Simulation summary

PBE predicts that LaYRe4Si2C2 in Amm2 (remark: doubtful: the cell and its end members may not have kept one structure) has a mixing energy relative to YRe2SiC and LaRe2SiC in the Cmcm structure of 0.330 meV atom⁻¹.